At the OFR2 level, Ag substituting for Mo in Nb2TiMoC4 (I-4m2) (1 in 4) shows a DOS near E_F (about ±0.4 eV) of 0.422 states/eV per atom.